Simulation summary

| Formula | Symmetry | System | Theory | Result |
|---|---|---|---|---|
| PtAg3 | C2/m | - | LDA | theoretical band gap E$_g$ 0.0 eV |
| lithium platinate (Li$_2$PtO$_3$) | C2/m | - | GGA-PBEsol | softest optical mode frequency at q = 0 (negative if unstable) 147.1 cm^-1 |
| (101) HfTi$_2$Al$_4$ surface | I4/mmm | 16.6-Å-thick slab | r²SCAN | workfunction 4.5 eV |
| (100) BaCaLa surface | P4/nmm | 5.9-Å-thick slab | r²SCAN | surface energy 0.5 J m⁻² |